First-principles data

When BeF₄K₂ [Pnma] is calculated with r2SCAN0, the calculated bandgap energy is 10.8 eV.

Experimentally, NaReO4 (I41/a) has a formation enthalpy of -1057.1 kJ/mol (298 K). When NaReO4 [I41/amd] is calculated with HSE06, the formation energy is -1.8 eV per atom.

When CuFe₂Na₃O₆ [R3̄m] is calculated with r2SCAN+U, the average volume per atom is 11 Å³/atom.

When CuLi₃O₆ [C2/m] is calculated with PBE, the average volume per atom is 10 Å³/atom.

When TlNbO4 [C2/c] is calculated with r2SCAN+rVV10, the net magnetization is 0.0 μB per atom.

We ran r2SCAN on Zn3Bi2 [Ia-3] (no spin) and found that its density ρ is 7.50 g/cm³, its E_coh per atom is 1.61 eV per atom and its total DOS at the Fermi energy is 0.212 per eV per atom.

When SbTe₂Tl [R3̄m] is calculated with HSE06, the calculated minimum direct band gap is 0.32 eV.

We ran HSE06 on Cs₂F₆Pb [P3̄m1] and found that its calculated bandgap energy is 5.9 eV.

We ran HSE06 on BeBr₄Li₄Te [P3m1] and found that its calculated bandgap energy is 3.8 eV.

We ran r2SCAN+rVV10 on AlO₆OsSr₂ [C2] and found that its net magnetization is 0.0 μB per atom.

We ran r2SCANh on La₃NaS₇Sn [P6₃] and found that its formation energy is -1.9 eV per atom.

When Mn₃O₆Tl [C2/m] is calculated with r2SCAN+rVV10, the bulk modulus B0 is 68 GPa.

When Co₂F₆K [F4̄3m] is calculated with HSE06, the calculated minimum direct band gap is 2.29 eV and the density ρ is 3.61 g/cm³.

When AsFeNiO₅ [Imma] is calculated with r2SCAN+U, the transport spin polarization for the optimal current direction is 0.0 %, the max. AM spin splitting is 0.00 eV, the average altermagnetic spin splitting is 0.000 eV and the E(lowest non-altermagnetic order) − E(lowest altermagnetic order) is -11.1 meV per magnetic atom.

When Rb₂(OH)₂·H₂O [Pm] is calculated with r2SCAN+rVV10, the density ρ is 3.05 g/cm³, the energy above the convex hull of competing phases is 35 meV per atom and the E_coh per atom is 3.51 eV per atom.

We ran HSE06 on Ga₃IrSe₃ [Cm] and found that its calculated bandgap energy is 1.9 eV.

We ran r2SCAN+rVV10 on Mn₄SiTe₂ [P4/nmm] and found that its density ρ is 5.17 g/cm³ and its E_coh per atom is 3.75 eV per atom.

We ran r2SCAN on F₆FeSn [R3̄] and found that its formation energy is -2.6 eV per atom.

When C₂InLa₆Mg [P4/mmm] is calculated with r2SCAN+rVV10, the density ρ is 5.69 g/cm³, the E_coh per atom is 4.81 eV per atom and the total DOS at the Fermi energy is 0.94 per eV per atom.

We ran r2SCAN on B₄Os₃Pa₂Ru₃ [P6/mmm] (remark: the magnetic order is undecided) and found that its net magnetization is 0.1 μB per atom.

When BaCaCl₂F₂ [P4mm] is calculated with r2SCAN+rVV10, the formation energy is -3.6 eV per atom.

We ran PBE on Ge₂Ni₂Y [I4/mmm] and found that its average volume per atom is 16 Å³/atom.

We ran PBE on B₃C₅Sc₂ [Amm2] and found that its net magnetization is 0.0 μB per atom.

When Cu₂F₁₁K₇ [I4/mmm] is calculated with r2SCAN, the formation energy is -2.6 eV per atom.

We ran DD-r2SCANH with spin-orbit coupling on Hf₄O₁₃Ta₂ [C2] and found that its DD-r2SCANH minimum direct gap minus fundamental gap is 0.11 eV.

When Bi₂Cs₂MnS₅ [Pnma] is calculated with r2SCAN+rVV10, the density ρ is 5.01 g/cm³, the energy above the convex hull of competing phases is 1 meV per atom and the E_coh per atom is 3.54 eV per atom.

When F₆FeIn [R3̄] is calculated with r2SCAN, the density ρ is 4.35 g/cm³, the energy above the convex hull of competing phases is 11 meV per atom and the E_coh per atom is 4.24 eV per atom.

We ran r2SCAN, from the optical spectrum on NiPZr [P6₃/mmc] (wavelength: 633, thickness: 10) and found that its Drude plasma frequency is 4.20 eV.

Experimentally, Mg(OH)2 (trigonal, P-3m1) has a formation enthalpy of -925 kJ/mol, or -1.92 eV/atom. We ran r2SCAN+rVV10 on Mg(OH)2 [Pna21] and found that its formation energy is -1.9 eV per atom.

When Cs2CuInBr6 [Fm-3m] is calculated with HSE06, the calculated minimum direct band gap is 0.44 eV.

When K2Ni(CO3)2 [R-3m] is calculated with r2SCAN+rVV10, the formation energy is -1.7 eV per atom.

We ran HSE06 on LiSnP [P63mc] and found that its calculated bandgap energy is 0.1 eV.